Calculated properties

Within r²SCAN, monoclinic NbLaBa2O6 (space group C2/m) (under uniaxial strain of +2% in the [010] direction) is found to have a lowest optical phonon at the zone centre (negative if imaginary) of 41.39 cm⁻¹, a mean electronic relative permittivity of 4.479 and a long-wavelength refractive index (mean over directions) of 2.116.

tetragonal ScY2ZnC (space group P4/mmm) was studied in GGA-PBEsol, where its lowest optical phonon at the zone centre (negative if imaginary) equals 80.16 cm⁻¹.

orthorhombic Sc2S2Se (space group Immm) was studied in LDA, where its lowest optical phonon at the zone centre (negative if imaginary) equals 70.69 cm⁻¹.

tetragonal Rh2ZrHfAs2 (space group P-4m2) was studied in PBEsol+U, where its lowest optical phonon at the zone centre (negative if imaginary) equals 128.7 cm⁻¹.

Within r2SCAN+D3(BJ), monoclinic HfSe3 (space group P21/m) (under uniaxial strain of -1.5% in the [010] direction) is found to have a lowest optical phonon at the zone centre (negative if imaginary) of 50.09 cm⁻¹.

rhombohedral SnRh2Ba (space group R-3m) was studied in HSE, where its lowest optical phonon at the zone centre (negative if imaginary) equals 57.81 cm⁻¹.

Within HSEsol, tetragonal TaYAs (space group I4/mmm) ((001) in-plane biaxial strain of +1.5%) is found to have a lowest optical phonon at the zone centre (negative if imaginary) of 124.0 cm⁻¹.

Within HSE, tetragonal MoB (space group I41/amd) ((100) in-plane biaxial strain of +1.6%) is found to have a lowest optical phonon at the zone centre (negative if imaginary) of 158.1 cm⁻¹.

trigonal Mg2PbSrO2S2 (space group P3m1) was studied in r2SCAN+rVV10, where its lowest optical phonon at the zone centre (negative if imaginary) equals 45.76 cm⁻¹.

tetragonal PdLa2Mg2 (space group I4/mmm) was studied in r²SCAN, where its lowest optical phonon at the zone centre (negative if imaginary) equals 49.38 cm⁻¹.

Within HSE, cubic CdBe3Te4 (space group P-43m) is found to have a lowest optical phonon at the zone centre (negative if imaginary) of 67.13 cm⁻¹.

tetragonal Cu3CaGe (space group P4mm) was studied in PET-OMat-S (machine-learned potential), where its lowest optical phonon at the zone centre (negative if imaginary) equals 50.44 cm⁻¹.

tetragonal Ga2ZnSiAs4 (space group I-42m) (+2% (100) biaxial strain, out-of-plane dimension fixed) was studied in HSE, where its lowest optical phonon at the zone centre (negative if imaginary) equals 83.52 cm⁻¹.

trigonal Mg2CaP2 (space group P-3m1) was studied in B3PW91, where its lowest optical phonon at the zone centre (negative if imaginary) equals 163.1 cm⁻¹.

tetragonal CuNaFrPo2 (space group I-4m2) was studied in PET-MAD-S 1.6 (machine-learned potential) (remark: doubtful: it relaxed to a cell whose proportions differ from the given one's by over 8%), where its lowest optical phonon at the zone centre (negative if imaginary) equals 25.49 cm⁻¹.

antiperovskite InSc3N (under uniaxial strain of -1.2% in the [110] direction) was studied in HSE, where its lowest optical phonon at the zone centre (negative if imaginary) equals 155.0 cm⁻¹.